First-principles data

HSE06-D3//r2SCAN+rVV10 predicts that Si(OEt)4 adsorbed on Si(100)-(2×1), with one OH and one H on each dimer, and every OH on the same side of the row (not dissociated, surface concentration 0.85E14 cm-2) (remark: not checked against measurements) has an adsorption energy (negative if bound) of -1.01 eV.

scalar-relativistic r2SCAN predicts that the Sn + Hg system (two neutral atoms in free space) (tin projectile, mercury target at rest, energies in the laboratory system, classical scattering by the repulsive branch of the lowest state identified) (remark: not checked against measurements) has a nuclear stopping cross section (at 159 eV) of 435 eV Å², a nuclear stopping cross section (at 478 eV) of 865 eV Å², a nuclear stopping cross section (at 1592 eV) of 1660 eV Å² and a nuclear stopping cross section (at 4775 eV) of 2800 eV Å².

HSE06 predicts that an N vacancy near the interface of Si3N4 on the polar faces of GaN (4.0 Å into the amorphous Si3N4 from interface 2, the N face, (000-1), of GaN against Si3N4, at a site bonded to 3 Si) (remark: one site in one model; a metastable level; not converged with the cell's size; this method missed its lab check; includes rebonding) has a mass-weighted displacement ΔQ between the charge states (+3/+2) of 10.5 amu^½ Å.

RPBE ΔSCF on r2SCAN+rVV10 geometries gives an N atom (in C6H18HfN3; bonded to 2 C and Hf, and to Ru of the surface; one of 2 alike) of the adsorbed product of the step Hf(NMe2)4 → Hf(NMe2)3* + NMe2* on bare Ru(0001) slab (adsorbate coverage of 0.99 per nm²) (remark: not checked against measurements; the product may have lower forms) a core-level N 1s binding-energy shift (relative to N bonded to 2 C and Hf in gaseous Hf(NMe2)4, after adding the adsorbate-free surface's work function) of 0.58 eV.

HSE06 predicts that Ti on Si's site in 4H-SiC in P63mc (in its lowest form at each charge) (remark: a charge isn't stable at this strain; not checked against measurements) has a change in formation energy at -2% biaxial strain in the (001) plane (charge -1, Fermi level at the valence band top) of 387 meV.

ωB97M(2)//PBE0-D3(BJ) gives the gas-phase reaction [BH2(NEt2)]2 → 2 BH2(NEt2) (remark: not checked against measurements) a dissociation enthalpy at 298 K of 87.6 kJ/mol.

harmonic transition-state theory on r2SCAN+rVV10//rev-vdW-DF2 gives the reaction CHCHCHCCHCO* → CCHCHCCHCO* + H* on Ir(111) (remark: the same calculation in rev-vdW-DF2 missed its lab check on barriers) a log10 of the forward rate constant in s⁻¹ (200 °C) of 8.3, a log10 of the forward rate constant in s⁻¹ (300 °C) of 9.3, a log10 of the forward rate constant in s⁻¹ (400 °C) of 10.0 and a log10 of the backward rate constant in s⁻¹ (300 °C, per site at unit coverages) of 8.5.

rev-vdW-DF2 predicts that SiH(NMe2)3 adsorbed on bare Rh(111) (coverage 1.01 per nm², intact) (remark: the same calculation in r2SCAN+rVV10 missed its lab check; partly dissociated, with a bond stretched by over 18%; at best metastable, as a reacted form is lower in r2SCAN+rVV10) has an adsorption energy (negative if bound) of -2.19 eV.

ωB97M-V//ωB97X-D3(BJ) gives the gas-phase electron-impact dissociative ionization SiClBrI + e⁻ → Br⁺ + SiClI + 2e⁻ (remark: not checked against measurements) a thermochemical threshold energy at 0 K of 13.75 eV.

r2SCAN+rVV10 predicts that the reaction Si-C + HCl → Si-Cl + H-C of one molecule with one Si-C bond in bridged organosilica glass (SiCOH) with 25% CH₂ and 75% O bridges (simulated as Si₃₂C₁₆O₄₈H₃₂) (at one 1.87 Å bond picked for a low transition state, with the attacked Si bonded to 2 O and 2 C, and the leaving C to 2 H and 2 Si at angles of 108°, 108° and 120° to the bond, before the molecule comes) (remark: the glass is a bond-switching model) has a Bader charge of the attacked Si of 3.03 e and a Bader charge of the leaving C of -1.44 e.

rev-vdW-DF2 predicts that one adsorbed Zn atom on the bare (10-10) surface of GaN (remark: the same calculation in r2SCAN+rVV10 missed its lab check on metal adatoms) has an adsorption energy from the free atom (negative if bound) of -0.843 eV.

r2SCAN+rVV10 predicts that MoO2Cl2 adsorbed on a full inhibitor layer of 1,2,4-triazole (bound by triazole + NH2* → C2H2N3* + NH3; 3.4 per nm²) on a-Si₃N₄ slab terminated by NH₂ (4.3 nm⁻²) and NH (4.3 nm⁻²) (1.16 nm² of surface per supercell) (remark: not checked against measurements; one patch of a glass that a learned potential made; the slab has a lower form) has a molecular adsorption energy (negative if bound) of -1.27 eV.